When a Ga dopant on an Al site (GaAl) (8-fold site) in orthorhombic Al9 Ru2 Y3 (Immm) (1 in 18) is calculated with HSE, the density of states N(E) averaged over approximately EF ± 0.4 eV is 0.309 states/eV per atom.

We ran HSEsol on the (010) surface of orthorhombic Ru1 Ti3 (Immm) (6.7 Å film) (remark: doubtful: it includes the strain energy of another functional's geometry) and found that its surface formation energy is 2.51 J/m^2.

We ran optB88-vdW on the (10-10) surface of hexagonal Ba1 Ca3 Pd1 (P63/mmc) (14.1 Å film) (remark: doubtful: it includes the strain energy of another functional's geometry) and found that its surface formation energy is 0.43 J/m^2.

When an Ir dopant on a Co site (IrCo) (next to 8 Si) in tetragonal Co3 Mo1 Si5 (I-4m2) (1 in 12) is calculated with GGA-PBEsol, the substitution energy E_sub is 0.10 eV.

We ran LDA on tetragonal Ca1 Cu2 P2 (I4/mmm) and found that its density of states N(E) averaged over approximately EF ± 0.4 eV is 0.302 states/eV per atom.

We ran r2SCAN+rVV10 on the (010) surface of orthorhombic I2 O4 Pb3 Te1 (Amm2) (8.6 Å film) and found that its VBM depth below vacuum is 6.17 eV.

We ran SG4 on the (11-20) surface of InGa4P4As (R3m) (7.9 Å film) and found that its calculated lowest direct bandgap is 1.637 eV.

We ran r²SCAN on a neutral Cu-on-Zr antisite in Zr3NiCu2Al3 (P31m) (27-atom cell) and found that its density of states N(E) averaged over approximately EF ± 0.4 eV is 0.540 states/eV per atom.

When neutral interstitial In (In_i) in orthorhombic Al1 Cu2 In1 O4 (Pmma) (32-atom cell, from the pure elements) is calculated with r2SCAN+D3(BJ)-ATM (remark: doubtful: it includes the strain energy of another functional's geometry), the formation enthalpy is 3.39 eV.

We ran r2SCAN+D3(BJ)-ATM on cubic Nb3 Ru1 (Fm-3m) (remark: doubtful: the k-mesh, or the interpolation on it, may be too coarse) and found that its density of states N(E) averaged over approximately EF ± 0.4 eV is 0.588 states/eV per atom.

When the (11-20) surface of rhombohedral C2 Nb1 V2 (R-3m) (7.5 Å film) is calculated with LDA (remark: doubtful: it includes the strain energy of another functional's geometry), the surface formation energy is 3.71 J/m^2.

We ran GGA-PBEsol on the (11-20) surface of rhombohedral Ga1 O2 V1 (R-3m) (4.1 Å film) and found that its vacuum work function is 3.73 eV.